r2SCAN+rVV10 predicts that the etch step (*O)3Si(OH) + HF(g) + NH3(g) → (*O)2SiF(OH) + *OH + NH3(g) (HF breaking the Si-O back bond, with NH3 as the proton's relay) on non-crystalline SiO2 with free OH at an areal density of 1.4 nm⁻² (at the Si that starts bonded to O at 1.62, O at 1.63, O at 1.65 and O at 1.66 Å, whose 1.66 Å bond breaks, 1.45 nm² cell) (remark: this method missed its lab check on barriers; a higher saddle may lie on the way; one patch of a glass that a learned potential made; one site of one small amorphous model; the saddle covers only a later part of the step; the saddle covers only part of the step; the saddle may be that of another motion; the surface is metastable, as it has a lower form) has a reverse activation energy relative to the adsorbed products of 1.25 eV.
DFT-r2SCAN gives a vacant O site near the boundary between a nitrided SiO2 film and the polar faces of the 4H polytype of SiC (0.6 Å into the amorphous SiO2 from interface 2, the C face, (000-1), of 4H-SiC against nitrided SiO2, total charge +1, reaction: among the atoms of Si-H-C, a step that breaks C-H and forms C-Si and O-H) (remark: one path at one site in one model; a more direct path may be much lower; the products have a lower arrangement; not checked against measurements) a reverse reaction barrier of 1.87 eV.